Computed values

1. Y_1 on Rh(110): transition-state theory on PBEsol (remark: the same calculation in r2SCAN+rVV10 missed its lab check on barriers; the prefactor is assumed, and may be tenfold off) single-path rate of place exchange between adatom and surface atom at 25 °C 7.2 s⁻¹, single-path rate of place exchange between adatom and surface atom at 100 °C 1300 s⁻¹, single-path rate of place exchange between adatom and surface atom at 250 °C 470000 s⁻¹, single-path rate of place exchange between adatom and surface atom at 400 °C 1.2e+07 s⁻¹
2. Si3N4/GaN (polar faces), N vacancy (charge +1; 3.4 Å into the amorphous Si3N4 from the interface at the Ga face (0001) of GaN; nearest its centre are Si at 1.6 Å, Si at 1.6 Å and Si at 2.2 Å) in a stack: PBEsol on HSE06 geometries (remark: atoms' shifts narrowly missed their lab check; one small model of the interface) defect-induced ΔE_B(Si 2p) (initial state, one atom 1.6 Å from the defect center, lower of 2 distinct values there) 0.66 eV, defect-induced chemical shift of the silicon 2p binding energy (initial state, one atom, higher-valued of 2 environments at 1.6 Å from the defect centre) 0.79 eV, change in initial-state Si 2p binding energy caused by the defect at one atom 2.2 Å from its centre 0.94 eV, initial-state N 1s binding-energy shift caused by the defect (one atom 2.7 Å from the defect's centre, the 4th highest in value of 4 sorts there) 0.54 eV, defect-induced N 1s XPS binding energy shift in the initial-state approximation for an atom located 2.7 Å from the center of the defect, ranked 3rd of the 4 types there in descending order of value 0.64 eV, initial-state N 1s BE shift due to the defect for the atom with the 2nd highest of 4 distinct values 2.7 Å from its center 0.85 eV
3. low-cristobalite SiO2(101) carrying 4.9 single (Q³) SiOH groups per 100 Å², reaction O-AlMeCl* + H2O2 → O-AlCl(OOH)* + CH4 (co-reactant's ligand exchange; following O-H* + AlMe2Cl → O-AlMeCl* + CH4; the grafted Al is bonded to one O and one OH of the surface), 1.63 nm² cell: r2SCAN+rVV10 d(Al–O) of the new bond in the product 1.77 angstrom, d(H–O) of the new bond in the product 0.98 angstrom
4. niobium(IV) carbide (space group Fm-3m), in shear on (110) along [1-10], other stresses relaxed: DFT (r2SCAN) (remark: not checked against measurements; approximate; only a few wavevectors were tested) soft-phonon-limited theoretical strength (true stress) 23.0 GPa, critical engineering shear strain γ_c for the first lattice instability 9.3 %